First-principles data

## InRbPo [Cmcm], (001) face, 8.3 Å thick film
TM results
ionization potential: 3.53 eV

## NbFr₂SeBr₅ [I4mm], (100) face, 11.3 Å thick film
HSE06 results
ionization potential: 6.72 eV

## Ga₂InAs₂Sb [Imm2], (100) face, 6.3 Å thick film
HSE03 results
ionization potential: 5.04 eV

## Hf₂S₃Se, tellurium at the selenium position (TeSe) in a sheet, 1 of 6 replaced
HSE06 results
ionization potential: 6.54 eV

## Fr₄OCl₂ [I4/mmm], (100) face, 14.5 Å thick film
HISS results
ionization potential: 3.10 eV

## Cu2MoSe4 [P-42m], sheet, 2 layers
HSEsol results
ionization potential: 5.87 eV

## CaSr₄O₅ [I4/m], (110) face, 22.6 Å thick film
r2SCAN results
ionization potential: 3.52 eV

## Mg2SeTe [R3m], (11-20) surface, 10.9 Å film
PBEsol results
ionization potential: 5.78 eV

## BiSrBS₄ [C2/m], (001) face, 14.6 Å thick film
WC results
ionization potential: 5.78 eV

## SnTi₂O₆ [P-31m], (11-20) face, 10.0 Å thick film
HSE06 results
ionization potential: 8.53 eV

## CoCaNaH₆ [F-43m], (110) face, 9.8 Å thick film
r2SCAN+rVV10 results
ionization potential: 4.96 eV

## MnCaOS [Cmc2₁], (100) face, 9.4 Å thick film
LDA results
remark: not the ground state
ionization potential: 3.64 eV